Within optB88-vdW//r2SCAN+rVV10, RuO4 adsorbed on a full inhibitor layer of pivalic acid (bound by tBuCOOH + NH2* → C5H9O2* + NH3; 3.4 per nm²), less one molecule per cell, on a-Si3N4 with 4.3 NH2/nm² and 4.3 NH/nm² (1.16 nm² cell) (remark: not checked against measurements; one patch of a glass that a learned potential made; the slab has a lower form) is found to have an energy change on adsorption of the intact molecule (negative if bound) of -0.82 eV.
Within HSE06-D3(BJ)//r2SCAN+rVV10, butanethiol adsorbed on SiO2 (amorphous, dried, strained exposed Si, 1.4 free OH/nm²) (1.45 nm² cell) (remark: not checked against measurements; one patch of a glass that a learned potential made; the slab has a lower form) is found to have an energy change on adsorption of the intact molecule (negative if bound) of -1.27 eV.